Calculated properties

formula; space group; system; theory; result; measured
YTi2TaO8; I-4m2; -; hybrid DFT (HSE06); "theoretical minimum direct band gap 4.314 eV; direction-averaged hole mass m_h (harmonic mean) 4.487 m_0"; -
orthorhombic ZnTiO3; Cmc21, orthorhombic; [010] axis strained uniaxially by +3%; DD-RSH-CAM; theoretical minimum direct band gap 5.113 eV; unstrained ZnTiO3 (R-3): band gap 3.1 eV